formula & space group & system & theory & remark & result \\
\hline
K3InS3 & C2/m & - & DFT (r2SCAN) & - & magnetic moment 0.00 μB/atom \\
TlBa2TaO6 & R-3 & (10-11) surface & DFT (r2SCAN) & may be polar & surface energy 1.23 J/m2 \\
BaLaCuH4O & Ama2 & - & DFT (r2SCAN) & - & magnetic moment 0.00 μB/atom \\
RbNdS2 & R-3m & - & DFT (r2SCAN) & - & density 4.13 g/cm³ \\
Gd4VO4Se3 & P2/m & - & hybrid DFT (HSE06) & - & theoretical least direct gap 2.21 eV; theoretical band gap with spin-orbit coupling 2.15 eV \\
LiFe7Co16Sn7P & F-43m & - & r²SCAN, quasi-harmonic to first order & - & mean linear thermal expansion at 300 K by r2SCAN 10.4 10⁻⁶/K; mean linear thermal expansion from 300 to 1000 K by r2SCAN 11.2 10⁻⁶/K; mean Grüneisen parameter at 300 K by r2SCAN 1.83; thermal pressure coefficient at 300 K by r2SCAN 5.41 MPa/K \\
KLiGdF5 & P21/c & (100) surface & DFT (r2SCAN) & - & surface energy 0.45 J/m2 \\
TlLaO3 & P63cm & - & DFT (r2SCAN) & - & volume 16.6 Å³/atom \\
Gd8Cr7O24 & P-1 & - & DFT (r2SCAN) & - & theoretical band gap 0.22 eV \\
ZnBe3Te4 & Pmn21 & Sb substitutional on Te & r²SCAN+rVV10, against HSE06's band edges & - & defect's acceptor level, above the valence-band top 0.47 eV; defect's deepest level, from the nearer band edge 0.47 eV \\
In2SiO5 & C2/c & - & hybrid DFT (HSE06) & - & theoretical band gap 3.50 eV \\
Y7Ga16Sb & P6/mmm & - & DFT (r2SCAN) & - & shear modulus 51 GPa; Young's modulus 125 GPa \\